DFT results

[r2SCANh] thiogallate-type CdAl2S4: formation energy from the elements = -1.19 eV atom⁻¹
[r2SCAN+rVV10 with independent particles and HSE06's gap] CaH2 [Fm-3m], gap: HSE06, wavelength: 589, thickness: 500: independent-particle electronic dielectric constant = 3.46
[a constant relaxation time in r2SCAN with spin-orbit coupling] K2CuSb [Cmcm], temperature: 300, doping: 18: constant-τ Seebeck coefficient α (n-type, carrier concentration 10¹⁸/cm³, 300 K) = -410 μV K⁻¹, Seebeck coefficient at 300 K and a hole concentration of 10¹⁸ cm⁻³ in the constant relaxation time approximation = 575 μV K⁻¹
[HSE06 hybrid DFT] Li2MnZnP2 [P4/nmm]: computed VBM–CBM gap = 1.52 eV
[r2SCAN meta-GGA] YPaO4 [I41/amd]: mass per unit volume = 8.26 g/cc, energy above the convex hull of competing phases = -156 meV per atom, cohesion energy = 7.66 eV atom⁻¹
[r2SCAN+rVV10] TlS [Cmce]: formation energy from the elements = -0.32 eV atom⁻¹; vs experiment: TlS (I4/mcm): formation enthalpy = -52.72 kJ/mol (298 K)
[r2SCAN meta-GGA] Mn3SbN [P-4m2]: E(lowest non-FM order) − E(FM) = -338 meV per magnetic atom
[r2SCANh] PbTi2O6 [P-31m]: computed VBM–CBM gap = 2.35 eV